Simulation summary

compound & space group & method & calculated lowest direct band-gap energy E$_{dir}$ [eV] & experiment \\
\hline
Bi$_2$Te$_2$Se & R3m & HSE06@PBE & 0.702 & Bi2Te2Se (R-3m): band gap = 0.3 eV \\